Simulation summary

## SnPbSe2, freestanding sheet
GGA-PBEsol results
remark: doubtful
electron affinity (EA): 3.17 eV

## In2TaNbP4I4, freestanding sheet, lattice fixed to that of In2TaNbP4Br4
GGA-PBE results
remark: doubtful
electron affinity (EA): 4.98 eV

## TiSnS4, sheet, +1.2% biaxial strain in its plane
PW91 results
electron affinity (EA): 6.50 eV

## Sb2OS2, sheet, +2.4% uniaxial strain in its plane, at right angles to a shortest lattice vector
HSE06 results
electron affinity (EA): 3.14 eV